| formula | symmetry | system | theory | remark | surface energy [J/m2] |
|---|---|---|---|---|---|
| (0001) C18Si17SnTa36 surface | P-6m2 | - | r2SCAN meta-GGA | - | 2.58 |
| (110) BeCuGeN4P surface | I-4 | - | r2SCAN meta-GGA | - | 1.99 |
| (211) Au3NbTe4 surface | P-43m | - | r2SCAN+rVV10 | may be polar | 0.61 |
| (10-11) Al4NiPt3 surface | R3 | alternate slab termination, spin-restricted | r2SCAN meta-GGA | - | 1.67 |
| (211) CsCl-type YZn surface | - | - | r2SCAN meta-GGA | - | 1.27 |
| Th2Tc2CoNiSi4 | Ibam | (011) surface | r2SCAN meta-GGA | - | 1.87 |
| SnF4 | I4/mmm | (001) surface | r2SCAN+rVV10 | - | 0.29 |
| (011) HfMgO5Sr2 surface | Ima2 | - | r2SCAN meta-GGA | may be polar | 1.35 |
| (111) ReW3Zr2 surface | Pmma | - | r2SCAN meta-GGA | - | 3.28 |
| (010) MgSe2 surface | Pnnm | - | r2SCAN meta-GGA | - | 0.44 |
| LaAgTa2O7 | P4122 | (100) surface | r2SCAN meta-GGA | - | 1.23 |
| (311) Ir2S4Zn surface | Fd-3m | - | r2SCAN meta-GGA | may be polar | 1.20 |
| Ba3Cd4O7 | C2/m | (001) surface | r2SCAN meta-GGA | - | 0.80 |
| (100) Al2BCuO6 surface | Pnma | - | r2SCAN+U | - | 1.46 |
| cinnabar-type HgSe | P3221 | (10-10) surface | r2SCAN+rVV10 | - | 0.32 |
| Al19VTe10S20 | P1 | (031) surface | r2SCAN+rVV10 | may be polar | 0.81 |